{"formula": "non-crystalline Ga₂O₃", "case": "H atom (neighbours Ga at 1.70 Å (which has 4 O), Ga at 1.71 Å (2 O); nearest O at 2.37 and 2.58 Å) at an O vacancy holding one H (charge 0; as H on metal; the missing O was bonded to 3 Ga; nearest metals Ga at 1.9 Å, Ga at 2.2 Å, Ga at 2.3 Å, Ga at 3.0 Å and Ga at 3.5 Å)", "xc": "LAK on r2SCAN geometries", "remark": "not checked against measurements; a learned potential made the glass; this form is never the stable one in HSE06", "¹H isotropic hyperfine parameter a [MHz]": 92, "smallest-magnitude eigenvalue of the ¹H hyperfine matrix [MHz]": 87.0, "middle eigenvalue of the ¹H hyperfine matrix (ordered by magnitude) [MHz]": 89.0, "¹H hyperfine coupling tensor principal component (largest in magnitude) [MHz]": 102}
{"formula": "dissociation step *Ru(CH₂CHCHCH₂)(CO)₃ → *Ru(CH₂CHCHCH₂)(CO)₂ + *CO on O/Ru(0001) with 10.1 O atoms per nm² already on the surface", "case": "slab cell with a surface area of 1.59 nm²", "xc": "RPBE//rev-vdW-DF2", "remark": "the barrier may be too high, as the path starts above the reactants' lowest state; the saddle has no imaginary mode on a rigid slab; it binds differently on the clean surface", "ΔE_TS relative to the clean surface (gas-phase reference for both) [eV]": 2.50}
{"formula": "the reaction AlH3(N(CH3)3)* → AlH3* + N(CH3)3* on Al-terminated γ-TiAl(110) precovered with 6.6 I per nm²", "case": "1.37 nm² cell", "xc": "harmonic transition-state theory on rev-vdW-DF2", "remark": "this method missed its lab check on clean surfaces' barriers; the layer rearranges into a higher form than its reference, and a lower one may exist; it may split as it lands; the surface itself rearranges; may include a further rebuilding of the surface; no saddle, and the path may rise further; may be too fast, as any rise to the separated fragments isn't counted", "log10 k_fwd (s⁻¹) at 200 °C": 3.0, "log10 k_fwd (s⁻¹) at 300 °C": 4.9, "log10 k_fwd (s⁻¹) at 400 °C": 6.3}
{"formula": "cubic diamond (carbon)", "case": "Al_{C}–Al_{C} center, charge state 0", "xc": "DFT-r2SCAN", "remark": "such values missed their lab check; one k-point can split like atoms by about 0.3 eV", "mean initial-state C 1s binding energy shift of 3 atoms at 1.7 Å from the defect centre, relative to the pristine crystal [eV]": -1.04, "initial-state C 1s BE shift vs. pristine bulk (3-atom average, 2.6 Å from defect center, 3rd highest value of 3 site types there) [eV]": -2.52, "initial-state chemical shift of the carbon 1s binding energy with respect to the defect-free host, averaged over 2 atoms 2.6 Å from the defect centre (2nd of 3 environments at that distance in descending order of value) [eV]": -0.06, "average C 1s BE shift vs. the defect-free crystal in the initial-state approximation (3 atoms 2.6 Å from the defect centre, highest-valued of 3 groups at this distance) [eV]": 1.41, "mean initial-state C 1s binding energy shift of 3 atoms at 3.0 Å from the defect centre, relative to the pristine crystal [eV]": 1.30}
{"formula": "aluminum nitride (AlN)", "case": "Y_{Al}–Nᵢ center, charge 0, Cs symmetry, local vibrational mode: the only one, mainly a stretch of N-N", "xc": "DFT-r2SCAN", "harmonic vibrational frequency [cm⁻¹]": 1348, "localised-mode wavenumber in the harmonic approximation for ¹⁵N rather than ¹⁴N on the defect's N site [cm⁻¹]": 1326, "ω_harm (¹⁴N → ¹⁵N at an N 1.35 Å from the defect N) [cm⁻¹]": 1326}
{"formula": "non-polar Pbcn phase of Hf₀.₅Zr₀.₅O₂ with 12.5% of the cations replaced by Ti", "case": "Hf₁₄Zr₁₄Ti₄O₆₄ SQS supercell, one configuration, matched to the polar phase's (111) plane at +2% biaxial strain, own lowest-energy orientation", "xc": "r2SCAN+rVV10", "mean net Bader charge of Ti [e]": 2.37, "mean net Bader charge of Hf [e]": 2.73, "mean net Bader charge of Zr [e]": 2.70, "mean net Bader charge of O [e]": -1.34}
{"formula": "metathesis reaction InCl₃ + SiF₄ → InCl₂F + SiClF₃ in the gas phase", "xc": "ωB97M-V//ωB97X-D3(BJ)", "Eckart tunneling correction factor for the highest transition state at 100 °C": 1, "Eckart tunneling correction factor for the highest transition state at 200 °C": 1, "Eckart tunneling correction factor for the highest transition state at 300 °C": 1, "Eckart tunneling correction factor for the highest transition state at 400 °C": 1}
{"formula": "aqueous [Zr(C4H4O5)(H2O)5]²⁺", "case": "distorted capped trigonal prismatic, singlet, ligand bound by 1 alcohol O and 1 carboxyl O, protonated at carboxyl O; ligand, in any protonation state: L-malate", "xc": "ωB97M-V/SMD//B3LYP-D4 with no outer waters", "IAO partial charge of Zr [e]": 1.84, "intrinsic atomic orbital charge on the L-malate ligand [e]": -0.94, "average IAO charge per water ligand [e]": 0.22, "most positive IAO partial charge among the hydrogen atoms [e]": 0.453}
{"formula": "β-Si₃N₄(0001) with 6.0 NH₂ and 6.0 NH per nm² after 6.0 NH₂ per nm² were exchanged for F", "case": "one impact of a neutral 25 eV Ar atom, normal incidence, impact parameter 0.14 Å to H (0.7 Å above the top) and 0.53 Å to N (0.2 Å below the top), slab at 0 K, at the instant of peak force on the projectile", "xc": "r2SCAN+rVV10 on r2SCAN geometries", "remark": "not checked against measurements; one trajectory, not a mean", "E_pot − E_pot(slab at rest, projectile at ∞) [eV]": 11.43}
{"formula": "glassy Al₃O₃N", "case": "reaction Al-O + H2 → Al-H + H-O of one molecule with one Al-O bond, at one 1.78 Å bond picked for a low product, with the attacked Al bonded to 4 O and 1 N, and the leaving O to 3 Al at angles of 131° and 134° to the bond", "xc": "r2SCAN+rVV10", "remark": "not checked against measurements; a learned potential made the glass; the search is unsure in glasses with a metal", "insertion energy of the intact molecule from the gas phase to a site beside the bond in the empty glass [eV]": 0.71}
{"formula": "O vacancy with added S near the amorphous Al₂O₃/amorphous InGa₃Zn₂O₈ interface", "case": "0.7 Å deep in a-Al₂O₃, measured from interface 1", "xc": "HISS", "remark": "one site in one model; a lower state of another sort isn't counted; a lower structure may be missing; the passivant doesn't stay bonded at the defect; includes a wider rearrangement of the stack; an unsure charge correction; not checked against measurements", "passivation reaction energy (negative if exothermic) exchanging atoms with orthorhombic S₈, Fermi level at mid-gap of amorphous InGa₃Zn₂O₈ [eV]": -1.57, "passivation energy by reaction with H₂S and release of H₂, negative if exothermic, Fermi level at midgap of amorphous InGa₃Zn₂O₈ [eV]": -1.07}
{"formula": "aqueous WO₂(OH)-OWO₂OH + F⁻ reaction (W–O cleavage, WO₃ cluster model)", "case": "2 added explicit waters, c(etchant) = 1 mol/L, via initial addition of the new group to the metal", "xc": "PBE0-D3(BJ)/SMD//B3LYP-D4", "remark": "this method missed its lab check; the metal has fewer neighbors than in many solids, so may react far more easily than its film; the metal may hold too few waters; ωB97M-V's barriers on metals are below measured ones; forms with a further bridge, which can be much lower, were left out", "ΔG‡ at 25 °C (maximum rise in G from the reactants or any prior minimum) [kJ mol⁻¹]": 33.3, "base-10 logarithm of the per-bond Eyring rate in s⁻¹ at 25 °C and an etchant concentration of 1 mol L⁻¹": 7.0}
{"formula": "Rh interstitial in a-AlN", "case": "average of the lowest-energy sites of the cells", "xc": "HSE06 on r2SCAN geometries", "remark": "not checked against measurements; a learned potential made the glass; charge or spin leaves the guest in some cells", "ε(2+/+) − E_v [eV]": 0.64}
{"formula": "bare Ag(111)", "case": "ordered monolayer of the carboxylic acid C12H24O3 (R-COOH → RCOO* + ½ H2, R = 11-hydroxyundecyl), 4.63 molecules per nm², 1 per cell", "xc": "rev-vdW-DF2", "number of gauche defects in the tails [per cell]": 0, "⟨N_bonds⟩ (molecule–surface) [per molecule]": 3, "average O–Ag bond length (molecule–surface) [Å]": 2.36}
{"formula": "RhH(CO)₄ on O-precovered Rh(111) (7.9 O/nm²)", "case": "slab cell with a surface area of 1.01 nm²", "xc": "RPBE//rev-vdW-DF2", "remark": "the same calculation in rev-vdW-DF2 missed its lab check on clean surfaces; a ligand is bound by another atom than usual; the layer rearranges into a higher form than its reference, and a lower one may exist; an adsorbed state may be short-lived; it may split as it lands; the search may have missed a lower arrangement of the layer", "adsorption energy E_ads (negative = bound) [eV]": 0.39}
{"formula": "baddeleyite (zirconia)", "case": "Nb_{Zr}–V_{O} center, most stable configuration of each charge state", "xc": "DFT-HSE06", "remark": "not checked against measurements", "lowest principal elastic dipole moment at charge +1 and E_F = E_v (positive sign: defect expands the lattice) [eV]": -9.3, "elastic dipole tensor, middle principal component, q = +1, E_F at VBM, positive if the defect expands the lattice [eV]": -8.0, "largest elastic dipole eigenvalue at charge +1, Fermi energy at the valence-band maximum (positive if the lattice expands) [eV]": -3.4}
{"formula": "I elimination from adsorbed cyclo[C(CH₃)(SiI)CHCHCHCH] to cyclo[C(CH₃)(Si)CHCHCHCH]* and I* on the ZrSi₂(021) surface terminated by Si (axes c < a < b)", "xc": "optB88-vdW//rev-vdW-DF2", "remark": "not checked against measurements", "reaction energy with each species adsorbed separately [eV]": -0.99}
{"formula": "O vacancy with added N near the amorphous ZrO₂/amorphous SiO₂ interface", "case": "0.3 Å deep in a-ZrO₂, measured from interface 1", "xc": "DFT-HSE06", "remark": "one site in one model; a metastable level; the glass itself may hold the carrier; the defect moves or rebonds away from this site; includes a wider rearrangement of the stack; this method missed its lab check", "Fermi level above the amorphous ZrO₂ VBM at which charge states +4 and +3 have equal formation energy [eV]": 0.05}
{"formula": "2H-WS₂ (P63/mmc) containing 2.3×10²¹ cm⁻³ substitutional I_S defects (6.25% of S sites)", "case": "layered crystal in bulk form, neutral dopant superlattice, r2SCAN+rVV10 cell parameters of the undoped host, SOC excluded", "xc": "LAK on r2SCAN+rVV10 geometries", "remark": "the same calculation in HSE06 missed its lab check", "c-axis optical effective mass of the undoped host at the same electron density in the rigid-band approximation [m₀]": 0.753, "free-carrier optical mass for light polarized perpendicular to c (rigid-band host, equal electron concentration) [m₀]": 0.602}
{"formula": "the gas-phase protolysis MoCl4 + PH3 → Mo(PH2)Cl3 + HCl", "xc": "ωB97M-V//ωB97X-D3(BJ)", "remark": "this method missed its lab check on transition metals' reaction enthalpies", "heat of reaction ΔH at 298 K [kJ mol⁻¹]": 63.0, "Gibbs free energy of reaction at 100 °C and 1 bar [kJ mol⁻¹]": 57.6, "Gibbs free energy of reaction at 200 °C and 1 bar [kJ mol⁻¹]": 56.0, "Gibbs free energy of reaction at 300 °C and 1 bar [kJ mol⁻¹]": 54.2, "Gibbs free energy of reaction at 400 °C and 1 bar [kJ mol⁻¹]": 52.2}
{"formula": "hydroxyl-covered monoclinic HfO₂(001) with a bridging OH density of 7.6 × 10¹⁴ cm⁻²", "case": "Cl atom (bonded to Si; one of 2 alike) of intact adsorbed SiCl4, θ = 0.95 nm⁻²", "xc": "r2SCAN+rVV10", "d(Cl–Si) [Å]": 2.06, "height along the surface normal, measured from the adsorbate-free slab's topmost heavy atom [Å]": 2.7}
{"formula": "iridium(111) carrying a quarter monolayer of oxygen in fcc hollows, (2×2)", "case": "band of the bend of CH bonded to two C and Ir (mixed with the C-C stretch of CH bonded to two C and Ir; the 3rd highest in wavenumber of 6 such; 2 modes per cell) at the reacting site after the step RuCp2 → Ru(C5H5)* + C5H5*, 1.0 nm² per periodic cell", "xc": "r2SCAN+rVV10", "remark": "the product may have lower forms", "contrib. of named motion to band [%]": 76}
{"formula": "H-covered diamond(001)-2×1", "case": "neutral As atom on C's site, 1.01 nm² cell", "xc": "r2SCAN+rVV10", "remark": "a carrier lies partly on the slab's underside; includes a rearrangement of the surface", "Bader charge of As in the top atomic layer [e]": 0.89, "net atomic charge of As from Bader analysis, second layer [e]": 0.89, "Bader charge of the As atom (in the top atomic layer, without that site's H) [e]": 0.77}
{"formula": "amorphous indium gallium zinc oxide with an atomic ratio of In:Ga:Zn = 1:4:1", "case": "O atom (bonded to 1 In and 2 Ga at 1.82 to 2.22 Å), non-defective cell, melt-quench realization 4", "xc": "r2SCAN with semicore states", "remark": "such values missed their lab check; a learned potential made the glass", "¹⁷O quadrupolar coupling constant C_Q [MHz]": 4.30}
{"formula": "reaction Pt(CH3)2(cod)(g) + 10 (CH3)2NNH2(g) → Pt(s) + 10 CH3NCH2(g) + 10 HCN(g) + 19 H2(g)", "case": "cod: 1,5-cyclooctadiene", "xc": "ωB97M(2) with measured sublimation enthalpies", "remark": "the same calculation in ωB97M-V missed its lab check", "enthalpy change of the reaction at 298 K [eV]": 13.36}
{"formula": "gallium phosphide (GaP)", "case": "point defect Au_{Ga}, charge +1, spin 3/2, about Td symmetry, nucleus: Ga with 4 P at 2.36 Å, 9.44 Å from the atom with the most spin, mean of 4 alike", "xc": "DFT-HSE06", "remark": "the ground state is unsure", "∫(ρ↑ − ρ↓) dV over the atom's Voronoi cell [electrons]": 0.000}
{"formula": "Ge(001) with an overlayer of GeO₂ (model 2)", "case": "O atom (bonded to 2 Ge at 1.75 to 1.76 Å with an angle of 121°; 2.1 Å from the defect's centre; 0.7 Å into the amorphous GeO2 from the interface) at a Ge dangling bond (backed by two O and one Ge) with added F (charge 0; 1.7 Å into the amorphous GeO2 from the interface) in a stack", "xc": "PBEsol ΔSCF on HSE06 geometries", "remark": "atoms' shifts narrowly missed their lab check; one small model of the interface", "defect-induced shift in the O 1s binding energy of the same atom [eV]": 0.12, "O 1s chemical shift due to initial-state effects, relative to the same atom in the defect-free system [eV]": 0.13, "final-state contribution to the O 1s core-level shift relative to the same atom without the defect [eV]": -0.01}
{"formula": "Al(N(CH3)2)(iPr-amd) adsorbed on Al/Cu-terminated η2-CuAl(001) (axes b < c < a)", "case": "iPr-amd: N,N'-diisopropylacetamidinate", "xc": "rev-vdW-DF2", "closest Al(ads)–Cu(surf) contact [Å]": 2.35, "shortest bond between an Al atom of the adsorbate and an Al atom of the surface [Å]": 2.86, "closest N(ads)–Al(surf) contact [Å]": 2.02, "d_Al–C of the adsorbed species [Å]": 2.36, "maximum C–C bond distance in the adsorbate [Å]": 1.53, "longest Al–N bond in the adsorbed species [Å]": 1.98}
{"formula": "tantalum disilicide (TaSi₂)", "sg": "P6₂22", "case": "vacancy-assisted vanadium migration, substituting for Ta, as a complex with a vacant Ta site", "xc": "RPBE on r2SCAN geometries", "remark": "not checked against measurements", "vacancy–solute binding energy, positive for attraction [eV]": 0.06}
{"formula": "F-doped silicon oxide (SiOF) with 7 at.% F (amorphous Si₃₆F₈O₆₈ model)", "case": "reaction Si-F + H2S → Si-SH + HF of one molecule with one Si-F bond, at one 1.58 Å bond picked as typical, with the attacked Si bonded to F at 1.58, O at 1.60, O at 1.60 and O at 1.62 Å, and the leaving F to 1 Si, with the molecule beside it, before it reacts", "xc": "r2SCAN+rVV10", "remark": "the glass is a bond-switching model", "r(Si_attacked–F_leaving) [Å]": 1.58, "interatomic distance from the attacked Si center to the S of the reacting molecule [Å]": 5.29, "distance between the attacking molecule's sulfur and the transferring hydrogen [Å]": 1.34, "distance between the leaving F and the transferred H [Å]": 5.30}
{"formula": "(101) surface of α-cristobalite SiO₂ with 4.9 Q³ silanols/nm²", "case": "band of the Mo-O stretch of O bonded to Mo (mixed with the Si-O stretch of O bonded to Mo and Si; the lower in wavenumber of 2 such; one mode per cell) at the reacting site after the step O-MoOCl3* + H → O-MoOCl2* + HCl (earlier: MoOCl4 binds at O-H and loses Cl as HCl), 1.6 nm² per periodic cell", "xc": "r2SCAN+rVV10", "remark": "such values missed their lab check in r2SCAN+rVV10; the product may have lower forms", "harmonic frequency [cm⁻¹]": 1010, "harmonic wavenumber ν̃ of the deuterated analogue (D instead of H) [cm⁻¹]": 1016}
{"formula": "OSG (SiCOH) with one methyl group per Si atom (modeled as Si₂₂C₂₂O₃₃H₆₆)", "case": "reaction Si-CH3 + H2S → Si-SH + CH4 of one molecule with one Si-CH3 bond, site-averaged over 3 representative bonds", "xc": "rev-vdW-DF2 on r2SCAN+rVV10 geometries", "remark": "barely checked against measurements; the glass is a bond-switching model; probably about 0.2 eV too low, to judge by coupled cluster on molecules", "E_TS (vs. free gas + empty glass) [eV]": 2.31, "E_TS − E(lowest state of the molecule beside the bond) [eV]": 2.51}